## SnK<sub>2</sub>SeTe (P2<sub>1</sub>/m)
PET-OMAD-S (machine-learned potential) results
average volume per atom: 38.3 Å³ per atom

## 1T-NbS<sub>2</sub>, tantalum on the niobium site (TaNb), 1-in-9 replacement
GFN1-xTB (tight binding) results
remark: doubtful: it relaxed to a cell whose proportions differ from the given one's by over 8%
mean density of states in a window of roughly ±0.4 eV centred on E<sub>F</sub>: 0.868 states/eV per atom

## AgAuCa<sub>4</sub>N<sub>2</sub> (Pm), neutral vacancy on the silver sublattice (VAg), supercell of 32 atoms
DFT-r2SCAN results
remark: doubtful: the moment doesn't fit the electron count, so bands are partly filled on this k-mesh
net spin magnetic moment per cell: 0.769 Bohr magnetons
maximum site-projected spin moment: 0.021 Bohr magnetons

## Mg2Ir5CuB2 (P4/mbm)
r²SCAN+SOC results
remark: doubtful
mean density of states in a window of roughly ±0.4 eV centred on E<sub>F</sub>: 0.487 states/eV per atom

## Ag<sub>2</sub>Sr<sub>2</sub>SeTeF<sub>2</sub> (P4mm)
HLE17 results
calculated maximum gap around the Fermi energy: 1.866 eV
calculated energy gap between occupied and unoccupied states: 1.866 eV

## RuSr<sub>3</sub>C<sub>4</sub> (C2/m), (010) face, 7.5 Å thick layer
DFT-HSE06 results
remark: doubtful: it includes the strain energy of another functional's geometry
specific surface energy: 1.01 J m-2

## Ni<sub>4</sub>CoSi<sub>10</sub> (I4/m), (101) face, 9.1 Å thick layer
vdW-DF-C09 results
remark: doubtful: it includes the strain energy of another functional's geometry
specific surface energy: 1.95 J m-2

## HfZrAsP (P-3m1)
DFT-HSE06 results
remark: doubtful: it includes the strain energy of another functional's geometry
E<sub>form</sub>: -1.44 eV/atom

## Cu<sub>6</sub>CaO<sub>8</sub> (Fm-3m), nitrogen on the oxygen site (NO), 1-in-32 replacement
vdW-DF2 results
substitution energy: 3.71 eV

## Ni<sub>3</sub>C (P6<sub>3</sub>22), (11-20) face, 11.3 Å thick layer
HISS results
remark: doubtful: it includes the strain energy of another functional's geometry
specific surface energy: 2.36 J m-2

## Cu<sub>2</sub>AgI<sub>4</sub> (P-42m)
DFT-HSE06 results
mean density of states in a window of roughly ±0.4 eV centred on E<sub>F</sub>: 0.632 states/eV per atom

## MnP-type NiSi, (001) face, 13.8 Å thick layer
DFT-r2SCAN results
specific surface energy: 2.04 J m-2

## Nb5Se4 (I4/m), (001) surface, 5.1 Å film
DFT-PBEsol results
work function φ: 3.94 eV

## scheelite-type ScLiF<sub>4</sub>, oxygen on the fluorine site (OF), 1-in-16 replacement
SCAN+rVV10 results
net spin magnetic moment per cell: 1 Bohr magnetons
maximum site-projected spin moment: 0.744 Bohr magnetons

## InCu<sub>6</sub>O<sub>8</sub>Cl (Fm-3m), neutral vacancy on the oxygen sublattice (VO), 32-atom supercell, referenced to the pure elements
DFT-PBEsol results
formation energy E<sub>f</sub>: 2.27 eV

## Sr<sub>2</sub>SiO<sub>4</sub> (Fddd), (010) face, 10.2 Å thick layer
vdW-DF-cx results
calculated lowest direct bandgap: 2.576 eV